Compound  Space group  System  Functional  Remark  Result
Pb₆CdSnSe₈  P2/m  uniaxial strain ∥ [100]: -0.5%  HSE06  -  longest distance from Se to its first shell of neighbours 3.170 Å; mean transverse strain 0.160 %
ScCrIr6  P4/mmm  -  LDA  without LO-TO splitting  highest zone-center phonon frequency 296 cm⁻¹